DFT results

Compound & Space group & Method & Real part of the dielectric constant at a wavelength of 633 nm & Optical dielectric constant (imaginary part, 633 nm) \\
\hline
HoPdAs (holmium palladium arsenide) & Pnma & r2SCAN & 15 & 18 \\
Y-Au-Zn-Ga compound YAu₂ZnGa₂ & P-3m1 & r2SCAN & -6.5 & 14 \\
Ta₄WGeB₂ & I4/mcm & r2SCAN & 4.8 & 22 \\
Ba2Mg4Ga3Al & P-4m2 & r2SCAN & 0.79 & 14 \\
In-Sn compound In₄Sn₃ & R-3m & r2SCAN & -38 & 20 \\
Ti-V-Rh compound Ti₂VRh₅ & Pbam & r2SCAN & 10 & 33 \\
W-Ir-Pt compound W₂Ir₅Pt & Amm2 & r2SCAN & 16 & 29 \\
Sc2NiIrIn4 & Amm2 & r2SCAN & 0.06 & 19 \\
Y2InAl & Amm2 & r2SCAN & -2.0 & 13 \\
Mg-Pd-Al compound Mg₅Pd₄Al & P4/mmm & r2SCAN & -14 & 13 \\
La-Mg compound La₂Mg₅ & Ibam & r2SCAN & -9.2 & 21 \\
ScCo₂IrB (scandium cobalt iridium boride) & P4/mmm & r2SCAN & 8.5 & 23 \\
Ta₄ZnC₂As & P-6m2 & r2SCAN & 2.9 & 21 \\
Ni2IrTe6 & P-31m & r2SCAN+rVV10 & -1.3 & 21 \\
Sr-Zn-In compound Sr₂ZnIn₂ & Amm2 & r2SCAN & -5.2 & 9.4 \\
LaAuSnS (lanthanum gold tin sulfide) & R-3m & r2SCAN+rVV10 & 3.8 & 12 \\
CuGeP₂ & I-42d & r2SCAN & 0.48 & 2.7 \\
Sc-Mg-Ru-Ir compound Sc₅Mg₂RuIr₂ & P4/mbm & r2SCAN & -4.9 & 19 \\
Hf₃CoAl₃Si₂ (hafnium cobalt aluminum silicide) & P-62m & r2SCAN & 7.6 & 25 \\
Sc-Au-Zn-Ga compound Sc₄AuZnGa₂ & R-3m & r2SCAN & 0.81 & 19 \\
Mg-Ni-Rh compound Mg₆NiRh₅ & Immm & r2SCAN & -6.6 & 14 \\
LiMnTeO₆ & P312 & r2SCAN & 4.0 & 0.51 \\
CuAg6Zn5 & Immm & r2SCAN & -14 & 4.2 \\
PdTi4S8 & F-43m & r2SCAN & 3.5 & 9.7 \\
Sr₂MgZn₄Ge₃ (strontium magnesium zinc germanide) & P-4m2 & r2SCAN & 6.0 & 23 \\
Sc-Mg-Zn compound ScMgZn₄ & F-43m & r2SCAN & -18 & 18 \\
TaRu₂P (tantalum ruthenium phosphide) & Pnma & r2SCAN & 22 & 32 \\
Zr-Au-Zn compound Zr₂AuZn₆ & P-3m1 & r2SCAN & -3.2 & 19 \\
CuCo₅S₈ (copper cobalt sulfide) & F-43m & r2SCAN & 9.7 & 13 \\
Sr₂Ca₃Si₇ (strontium calcium silicide) & P-62m & r2SCAN & 9.7 & 8.8 \\
Sc-Pd-Al compound Sc₄Pd₅Al & P4/mmm & r2SCAN & -5.0 & 7.3 \\
Ag₄SbS₄ & Cmcm & r2SCAN & 7.1 & 2.4 \\